Calculated properties

Compound, System, Theory, Remark, "Log10 of the net rate per site in s⁻¹, ignoring competing reactions (150 °C)", "Log10 of the net rate per site in s⁻¹, ignoring competing reactions (250 °C)", "Log10 of the net rate per site in s⁻¹, ignoring competing reactions (350 °C)", "Log10 of the net rate per site in s⁻¹, ignoring competing reactions (450 °C)"
amorphous HfO2 with 6.7 OH per nm², "reaction O-H* + Mo(NMe2)4 → O-Mo(NMe2)3* + HNMe2 (Mo(NMe2)4 = tetrakis(dimethylamido)molybdenum), 1.19 nm² cell, gas at 10 Pa", transition-state theory on HSE06-D3(BJ)//r²SCAN+rVV10, r2SCAN+rVV10 missed its lab check on sticking probabilities; a spin crossing wasn't calculated; a structure isn't fully relaxed; its electronic state is in doubt; one patch of a glass that a learned potential made; the path was followed in a higher electronic state, 4.2, 4.1, 3.1, 1.9